Simulation summary

When tetragonal Fe1 Ni1 Pt2 in P4/mmm (+1% uniaxial strain along [100], other dimensions held) is calculated with MACE-MPA-0 (machine-learned potential), the elastic strain energy is 1.420 meV per atom and the applied uniaxial stress (σ > 0 for tension) is 3.259 GPa.
We ran PBEsol on orthorhombic Ba1 O8 Sr3 in Fmmm (-1% uniaxial strain along [001]) and found that its elastic strain energy is 1.011 meV per atom and its applied uniaxial stress (σ > 0 for tension) is -1.944 GPa.